Calculations on LiPd<sub>2</sub>Tl (I4/mmm) (cell and coordinates from the r²SCAN meta-GGA) with LAK yield a product of bulk resistivity and electron mean free path for current along a, with constant mean free path of 17.3 ×10⁻¹⁶ Ω m², a ρλ along the c axis at constant λ of 7.81 ×10⁻¹⁶ Ω m² and a ρ<sub>0λ</sub> from the directionally averaged conductivity in the constant-mean-free-path approximation of 12.3 ×10⁻¹⁶ Ω m². With DFT (r2SCAN), we obtain for the Σ41 (540)[001] symmetric tilt grain boundary in fcc Cu (remark: not checked against measurements; a lower structure may exist; may depend on the cell's size) a W<sub>sep</sub> of 3.23 J/m2. Calculations on interstitial H in amorphous In-Ga-Zn oxide (In:Ga:Zn = 1:3:6) (154-atom sample no. 7) with HSE06 + transition-state theory with r2SCAN prefactors (remark: a learned potential made the glass; the activation energy is too high, to judge by measurements) yield a lg(D / cm² s⁻¹) at 100 °C for q = +1 of -16.7, a lg(D / cm² s⁻¹) at 200 °C for q = +1 of -13.4, a lg(D / cm² s⁻¹) at 300 °C for q = +1 of -11.3 and a lg(D / cm² s⁻¹) at 400 °C for q = +1 of -9.8. With hybrid DFT (HSE06), we obtain for nitrogen substituting for oxygen in amorphous indium gallium zinc oxide (In:Ga:Zn = 3:2:1) (at an O site originally bonded to Ga at 1.88 Å, Zn at 2.15 Å, In at 2.17 Å, Ga at 2.25 Å, Fermi level at the conduction band minimum, against ½N2 and ½O2) (remark: a learned potential made the glass; not checked against measurements, and a related check on crystals missed; a single hole may be bound too weakly; one site in one model) a defect formation energy, q = 0 of 4.50 eV. Calculations on monoclinic ZrO<sub>2</sub> (P21/c) (in-plane cell vectors of the polar phase's (001) plane scaled by +1% biaxial strain, own orientation of lowest energy) with DFT (LDA) (remark: not checked against measurements) yield a calculated VBM–CBM gap of 3.64 eV. Calculations on an In atom (bonded to 6 O; 3.16 Å from the defect) at an O vacancy holding two H (charge +2; as one H on metal and a hydroxyl; the missing O was bonded to 3 In and 1 Zn; nearest metals In at 2.0 Å, In at 2.3 Å, In at 2.4 Å, Zn at 2.4 Å and Zn at 3.0 Å) in amorphous InGaZnO4 with LAK on r2SCAN geometries (remark: such values missed their lab check, which had only other elements; a learned potential made the glass) yield a quadrupole coupling constant C_Q of ¹¹⁵In of -139 MHz. With transition-state theory on r2SCAN-D4//PBE0-D3(BJ), we obtain for the gas-phase reaction TaF4(OiPr) → TaF4(OH) + propene (remark: not checked against measurements) a log10 of the high-pressure-limit rate constant in s⁻¹ at 200 °C of -5.9, a log10 of the high-pressure-limit rate constant in s⁻¹ at 300 °C of -2.6 and a log10 of the high-pressure-limit rate constant in s⁻¹ at 400 °C of -0.2. With DFT (PBEsol), we obtain for scandium-doped Hf<sub>0.75</sub>Zr<sub>0.25</sub>O<sub>2</sub> in the polar Pca2_1 phase, Sc on 6.25% of cation sites with compensating V_O on 1.56% of O sites (fully relaxed, single Hf<sub>23</sub>Zr<sub>7</sub>Sc<sub>2</sub>O<sub>63</sub> SQS) (remark: not checked against measurements) a ⟨ε<sub>∞</sub>⟩ of 5.18. With r2SCAN+rVV10, we obtain for substitutional Sn on the Mo site in freestanding 2H-MoSe<sub>2</sub> monolayer (remark: such values missed their lab check) a charge-state transition level (0/1+) referenced to the VBM of 0.17 eV, a charge-state transition level (0/1+) under the CBM of 1.40 eV, an ε(+1/0) vs. vacuum of -5.41 eV, a charge-state transition level (1-/0) referenced to the VBM of 0.90 eV, a charge-state transition level (1-/0) under the CBM of 0.67 eV and an ε(0/-1) vs. vacuum of -4.68 eV. With ωB97X-D3(BJ), we obtain for the gas-phase ligand exchange Pt(CH3)3Cp + AlH3 → PtH(CH3)2Cp + AlH2(CH3) a new Pt–H bond length in the first product of 1.54 angstrom, a Mayer bond order of the new Pt-H bond in the first product of 0.86, a Hirshfeld atomic charge of platinum in product 1 of 0.42 e, a r_Al–C (new bond in product 2) of 1.95 angstrom, a Mayer bond order (MBO) of the newly formed Al–C bond in the second product of 1.07 and a partial atomic charge of aluminum in the second product (Hirshfeld method) of 0.52 e. Calculations on InP (F-43m) with Si on 1.56% of the In sites (3.1×10²⁰ cm⁻³) (periodic array of neutral dopants, at the undoped r2SCAN+rVV10 lattice, no spin-orbit coupling) with TASK on r2SCAN geometries (remark: not checked against measurements; the sampled k-points may miss some valleys) yield a height of the Fermi level above the conduction band bottom in the undoped crystal with the same free-electron density and a uniform neutralising background of 0.643 eV. Calculations on a C dopant on an O site next to a C dopant on an O site in sapphire (Al<sub>2</sub>O<sub>3</sub>) (charge -1, C1 symmetry, atom: one of the defect's two C, with 1 C and 3 Al as neighbours) with DFT (r2SCAN) yield an on-site force constant along the stiffest axis (all other atoms fixed) of 30.0 eV/Å², an on-site force constant along the intermediate principal axis (all other atoms fixed) of 21.2 eV/Å² and an on-site IFC (softest axis, other atoms fixed) of 13.4 eV/Å². Calculations on interstitial H atom in the vicinity of the a-HfO<sub>2</sub>/a-InGaZn<sub>4</sub>O<sub>7</sub> interface (within amorphous HfO<sub>2</sub>, 0.7 Å off interface 2, attached to 1 O in charge state q = +1, to 1 In and 1 Zn in charge state q = -1) with hybrid DFT (HSE06) (remark: one site in one model; one charge is only metastable; its depth differs with its charge; this method missed its lab check) yield a thermodynamic charge-state transition energy (+1/-1) measured from the valence band top of amorphous InGaZn<sub>4</sub>O<sub>7</sub> of 3.55 eV, a trap level (+1/-1) below E<sub>C</sub> of a-InGaZn<sub>4</sub>O<sub>7</sub> of -1.08 eV, a thermodynamic charge-state transition energy (+1/-1) measured from the valence band top of amorphous HfO<sub>2</sub> of 3.55 eV and a trap level (+1/-1) below E<sub>C</sub> of a-HfO<sub>2</sub> of 2.01 eV. Calculations on wurtzite-structure AlN containing 25 at.% calcium and 25 at.% titanium relative to total cations (fully relaxed, single Al<sub>24</sub>Ca<sub>12</sub>Ti<sub>12</sub>N<sub>48</sub> SQS) with r2SCAN+rVV10 (remark: not checked against measurements) yield an a lattice parameter of 3.334 angstrom and a lattice parameter c of 5.116 angstrom. Calculations on (001)-oriented polar orthorhombic ZrO<sub>2</sub> (space group Pca2_1) between short-circuited molybdenum-terminated MoN(0001) electrodes (single-domain film of 8 cation layers, sharp interfaces, MoN (NiAs structure) strained to the film lattice, P relative to cubic fluorite) with PBEsol with a finer k-mesh on r2SCAN+rVV10 geometries (remark: the same calculation in HSE06 missed its lab check; the electrode is strained by up to 7.6%) yield an n-type Schottky barrier with polarisation pointing away from the interface of 0.98 eV, a φ<sub>Bn</sub> at the interface where P points from the film into the electrode of 1.64 eV, a depth of the valence-band maximum below the electrode Fermi level (P away from the interface) of 2.87 eV and a p-type SBH (polarization into the interface) of 2.21 eV. With r2SCAN+rVV10, we obtain for one HF molecule in phosphosilicate glass (P/Si molar ratio 0.125, simulated as Si<sub>32</sub>P<sub>4</sub>O<sub>74</sub>) (at rest in the deepest energy well of a single cell, centered 2.35 Å from the closest atom of the undisturbed matrix, with a closest contact of 1.47 Å between H and O) (remark: the glass is a bond-switching model) a rigid-host harmonic ω<sub>max</sub> of the guest of 3010 cm⁻¹, a harmonic vibrational frequency of the guest's 2nd highest mode with the glass atoms frozen of 910 cm⁻¹, a rigid-host harmonic frequency ω of guest mode 3 (in descending order of frequency) of 860 cm⁻¹, a 4th highest harmonic frequency from the guest-only partial Hessian of 290 cm⁻¹, a 5th highest harmonic frequency from the guest-only partial Hessian of 140 cm⁻¹ and a 6th highest harmonic frequency from the guest-only partial Hessian of 70 cm⁻¹. Calculations on the band of the Si-H stretch of SiH2 bonded to two Si (the higher in wavenumber of 2 such; one mode per cell) at the reacting site before the step H* + H* → H2(g) (with one atom from each of two neighbouring top atoms that aren't dimerised (SiH-H and GeH-H); each site atom also has an outer H) on Si(001)(2×1)-H (2.4 nm² per periodic cell) with rev-vdW-DF2 (remark: not checked against measurements) yield an IR intensity per cell with the field normal to the surface of 8.5 km/mol. Calculations on the gas-phase dissociation GeMe3(NSi2H6) → GeMe2(NSi2H6) + CH3 with PBE0-D3(BJ)//ωB97X-D3(BJ) (remark: not checked against measurements) yield a bond dissociation energy D_0 of 3.33 eV. With RPBE//rev-vdW-DF2, we obtain for the reaction Mo(NH2)F5* + H* → Mo(NH2)F4* + HF* on Mo/N-terminated β-Mo2N(001) (remark: this method puts whole depositions too far uphill) a reaction energy relative to isolated adsorbed species, without coadsorbate interactions of -0.77 eV. Calculations on a Ti dopant on a Hf site in baddeleyite-type HfO<sub>2</sub> (N↑ − N↓ equivalent to 1 μB at q = -1 and 2 μB at q = -2) with DFT (r2SCAN) (remark: the host also self-traps holes; such values missed their lab check) yield a photoluminescence linewidth at 0 K for recombination of a valence-band hole with the defect in charge state -2 of 0.51 eV. With hybrid DFT (HSE06), we obtain for Fe on Ti's site in anatase TiO2 (I41/amd) (charge +1, spin 3/2, about D2d symmetry, nucleus: O with 1 Fe at 1.85 Å and 2 Ti at 1.98 Å, 1.85 Å from the atom with the most spin, mean of 2 alike) (remark: a lower, rearranged state exists) a principal component of A(¹⁷O) with the smallest absolute value of -3.37 MHz, a ¹⁷O A-tensor eigenvalue of intermediate magnitude of 8.44 MHz, a principal component of A(¹⁷O) with the largest absolute value of -17.4 MHz and a core spin-polarisation contribution to A<sub>iso</sub>(¹⁷O) of 0.53 MHz. With DFT (r2SCAN), we obtain for an Au dopant on an In site in cubic In<sub>2</sub>O<sub>3</sub> (charge q = +2, host site In (CN 6, d(In–O) = 2.18 Å)) (remark: such values missed their lab check, which had only other elements) a ΔE<sub>B</sub>(In 3d) relative to the perfect crystal (initial state, mean of 6 atoms 3.4 Å from the defect centre) of 0.78 eV and a ΔE<sub>B</sub>(In 3d) relative to the perfect crystal (initial state, mean of 3 atoms 3.9 Å from the defect centre) of 0.72 eV. Calculations on the reaction 53/3 CuAl2(s) + Cu(dmap)2(g) → 2/3 Al2O3(s) + 10/3 Al4C3(s) + 56/3 CuAl(s) + 2 AlN(s) + 12 H2(g) (dmap: 1-dimethylamino-2-propoxide) with r2SCAN+rVV10//rev-vdW-DF2 (remark: this method missed its lab check, putting depositions too far uphill) yield an electronic energy of reaction of -16.70 eV, a Gibbs free energy change at 200 °C for gaseous reactants and products each at 1 bar of -24.45 eV, a Gibbs free energy change at 300 °C for gaseous reactants and products each at 1 bar of -25.47 eV and a Gibbs free energy change at 400 °C for gaseous reactants and products each at 1 bar of -26.52 eV. Calculations on TiO<sub>2</sub>:Sr (rutile, 1 Sr_Ti + 1 V_O in 16 f.u.) (T = 0 K, single domain, strain fixed at the zero-stress geometry, most favorable configuration found, SG Cm, ideal rutile cell axes, a ≤ b) with r2SCAN+rVV10 with PBEsol's Born charges and ε∞ (remark: this method missed its lab check; the rutile cell is partly reconstructed; the rutile cell can't hold a distortion that may lower it; the cell is polar, so this may be a frozen ferroelectric's response; undoped rutile TiO2 comes out much too soft) yield a smallest principal static dielectric constant ε<sub>s</sub>,min of 57.5, an intermediate principal value of the static permittivity tensor of 120 and a highest principal value of the static permittivity tensor of 202.